Computed values

## Nb3Mo5CN7 in Pm, neutral Nb vacancy (site 1 of 3), 32-atom cell, from the pure elements
r²SCAN results
ΔEf: 2.04 eV

## VCr2Mn3 in P4/mmm
r²SCAN results
average DOS within approximately ±0.2 eV of the Fermi level: 1.202 states/eV per atom

## Y4Ir3Cu in P4/mmm
PET-OMat-S (machine-learned potential) results
V/N: 20.4 Å³/atom

## Sc2H2ClBr3 in P3m1, neutral Sc vacancy (site 1 of 2), 32-atom cell
LDA results
total spin magnetic moment of the cell: 1 μB
highest spin moment of any atom: 0.263 μB

## Mn3GeSn2 in P6/mmm, Mg_Sn, 1 in 12
PBEsol+DMFT results
maximum long-time d-shell magnetic moment in the paramagnetic phase: 2.485 μB
largest instantaneous d-shell moment m_inst: 2.951 μB

## (001) Y3Cu2Zn4 surface in C2/m, 15.1 Å film
HSE06 results
work function Φ: 3.05 eV

## Ga2Al3SbP4 in Cm
PBEsol+D3(BJ) results
remark: doubtful: it includes the strain energy of another functional's geometry
ΔE_mix vs. Cm Ga2Al3Sb5 and Cm Ga2Al3P5: 15.09 meV per atom

## GaAlPSb in Cm
HSE06 results
theoretical Eg^dir: 0.984 eV
orientationally averaged effective hole mass (harmonic average): 0.260 m0

## CaCu2Zn2 in I4/mmm, Ga_Zn, 1 in 10
MS-B86bl results
average DOS within approximately ±0.4 eV of the Fermi level: 0.422 states/eV per atom

## BaScP in P4/nmm, neutral Sc vacancy, 24-atom cell, from the pure elements
HSE06 results
remark: doubtful: it includes the strain energy of another functional's geometry
ΔEf: 1.01 eV

## K2Pt in Fm-3m, (111) surface, 8.6 Å film
r²SCAN results
theoretical electronic band gap: 1.51 eV

## MgIn5O8 in F-43m
vdW-DF3-opt1 results
average DOS within approximately ±0.4 eV of the Fermi level: 0.080 states/eV per atom

## CsCaSbBr6 in P312
PBEsol results
lowest q = 0 optical phonon frequency ν_opt (minus sign if imaginary): 19.35 cm^-1

## ScTiCu4GaAl in P4/mmm, Sn_Al, 1 in 4
PBEsol results
substitutional energy: 0.62 eV

## Ba2LaTi3O9 in P2/m, Mo_Ti (site 2 of 2), 1 in 6
r²SCAN+D3(BJ) results
average DOS within approximately ±0.4 eV of the Fermi level: 0.152 states/eV per atom
near-EF spin polarization: -49.41 %
total spin magnetic moment of the cell: 2 μB
highest spin moment of any atom: 1.392 μB

## (110) Y3Co2Ni surface in P4/mmm, 4.7 Å film
r²SCAN+rVV10 results
work function Φ: 2.84 eV